With ωB97X-D3(BJ), we obtain for gaseous Cr(PF3)3⁻ (sextet, anion of: tris(trifluorophosphine)chromium) (remark: a ground state's spin is unsure) a Hirshfeld charge on the Cr atom of -0.10 e, a least positive Hirshfeld charge on one trifluorophosphine ligand of -0.30 e, a most positive Hirshfeld charge on one trifluorophosphine ligand of -0.29 e, a Hirshfeld spin population on the Cr atom of 3.81, a lowest Hirshfeld spin population on one trifluorophosphine ligand of 0.24 and a highest Hirshfeld spin population on one trifluorophosphine ligand of 0.49.